DFT results

Compound & System & Functional & Remark & Electric quadrupole coupling constant C_Q of the O-17 nucleus [MHz] & Asymmetry parameter of the nuclear quadrupole interaction \\
\hline
amorphous gallium-zinc oxide (5:1 Ga:Zn) & O atom (neighbours Ga at 1.84 Å (which has 4 O), Ga at 1.87 Å (4 O), Ga at 1.88 Å (5 O); 1.93 Å from the defect) at an O vacancy (charge +2; the missing O was bonded to 3 Ga; nearest metals Ga at 2.0 Å, Ga at 2.1 Å, Ga at 2.7 Å, Ga at 2.9 Å and Ga at 3.3 Å) & r2SCAN & such values missed their lab check; a learned potential made the glass; includes a lasting rearrangement of the glass & 5.28 & 0.51 \\